DFT results

DFT (r2SCAN) gives amorphous Si95Ti5 oxynitride with 16% N (remark: a learned potential made the glass) a formation energy of -2.556 eV/atom.